First-principles data

r²SCAN run on Ni at the (11-24)[1-100] symmetric tilt grain boundary in hcp Ru, most stable site, one solute atom per 0.65 nm² finished: nearest Ru neighbour distance from the Ni solute = 2.31 Å, Bader partial charge of the Ni impurity atom = -0.02 e, Hirshfeld magnetic moment of the Ni solute = 0.00 μB, V_Voronoi of the Ni solute = 13.6 Å3